Simulation summary

Ti2SnO6 (titanium tin oxide) [P321] by HSE06, on the structure from r2SCAN -> electronic permittivity in HSE06 5.18
RbLi2ErCl6 (rubidium lithium erbium chloride) [P312] by HSE06, on the structure from r2SCAN+rVV10 -> electronic permittivity in HSE06 2.42
SrGe5(P2Se6)3 [Pc] by HSE06, on the structure from r2SCAN+rVV10 -> electronic permittivity in HSE06 7.52
PtSnSe (platinum tin selenide) [P213] by HSE06, on the structure from r2SCAN+rVV10 -> electronic permittivity in HSE06 19.73
CaSnTe2 (calcium tin telluride) [P4/mmm] by HSE06, on the structure from r2SCAN+rVV10 -> electronic permittivity in HSE06 20.05
Ba2Zn2ClF7 [P21/m] by HSE06, on the structure from r2SCAN -> electronic permittivity in HSE06 2.49
ordered Sn2SiTe0.25Se1.25S2.5 [P1] by HSE06, on the structure from r2SCAN+rVV10 -> electronic permittivity in HSE06 7.84
MoTeSe [P63mc] by HSE06, on the structure from r2SCAN+rVV10 -> electronic permittivity in HSE06 14.02